Formula; Space group; Case; Theory; Result
Mg2Hg3Zn2Te7; P1; point defect Al_Zn (site 1 of 2), substituted fraction x = 1/4; r2SCAN+D3(BJ)-ATM; "theoretical widest band gap in the vicinity of the Fermi level 0.887 eV; theoretical occupied-unoccupied gap 0.000 eV"
Sr3Zn3CdIn2Ga6; C2; -; PBEsol; volume 21.4 A^3/atom
Ag4Si2Te5Se; Cm; -; r2SCAN; "average bond length from Te to its 4 closest atoms 2.704 Å; average bond length from Se to its 4 closest atoms 2.583 Å"
(100) NbMoN surface; P4/nmm; 6.1 Å thick; HSE06; vacuum work function 3.57 eV